Simulation summary

HfV2 [I41/amd], no spin by DFT-r2SCAN → crystallographic density D_x 9.59 g/cm³, cohesion energy 5.17 eV/atom, DOS(E_F) 2.236 per eV per atom [experiment: HfV2 (Laves C15, Fd-3m): density = 9.3 g/cm³]
tetragonal rubidium niobate (001) surface [P4mm, #99] by r²SCAN+rVV10 (remark: may be polar) → surface energy 1.40 J m-2
monoclinic N2Nd4Se3 [C2/m, #12] by DFT-r2SCAN → modulus of rigidity (G) 34 GPa, Young modulus 87 GPa
CaCu2Si2 [I4/mmm], (112) surface by DFT-r2SCAN → work function φ 4.28 eV
H3C–Si(NH)–Si–H surface dimer at +2% strain by DFT-PBE → energy cost of strain and steric crowding 1.14 eV per dimer, ionization energy 3.74 eV
Li2PdCl6 [C2], (100) surface, atoms: as cut by r²SCAN+rVV10 → ionisation potential from a semi-local functional 7.92 eV, CBM depth below vacuum (semi-local functional) 6.44 eV
tetragonal CsF4K2Rb [P4/mmm, #123] by BEEF-vdW → ΔH_f -2.79 eV/atom
crystal of SnO with indium doping of 10^20.1 per cm³, thermally annealed at 275 °C following 400 °C growth at anion share 1 under hydrogen at 10^−2.5 bar by VASP (PBEsol with hybrid band edges) (remark: hydrogen from H2 or its compound with the anion, whichever gives it the lower chemical potential; in holes, at the solubility limit) → log10 doping limit (cm⁻³) 18.55
ThTeF2 [P21/m], (100) surface by r²SCAN+rVV10 → ionisation potential from a semi-local functional 4.74 eV, CBM depth below vacuum (semi-local functional) 2.98 eV
tetragonal F8LaPa [P422, #89] by DFT-r2SCAN → ΔH_f -4.23 eV/atom
PtBeSi [Pnma], (011) surface by DFT-r2SCAN → surface energy 1.15 J m-2
H/Si3/H (strain ε = −1%, hole density p_2D = 15×10¹² cm⁻²) by VASP (PBE, rigid bands) → electric-field-induced band gap shift -14 meV, V_gate -1.28 V, capacitance equivalent thickness 1.74 nm
trigonal Cu2P2ScTl (0001) surface [P-3m1, #164] by DFT-r2SCAN → surface energy 0.24 J m-2
O3-NaO2Ti by DFT-PBE → magnetization M 0.00 μB per atom
trigonal zinc titanium nitride (11-20) surface [P3m1, #156] by r²SCAN+rVV10 → ionisation potential from a semi-local functional 4.65 eV, CBM depth below vacuum (semi-local functional) 3.27 eV
monoclinic HfLa2Te5 [C2/m, #12] by r²SCAN+rVV10 → average volume per atom 31.7 Å³ per atom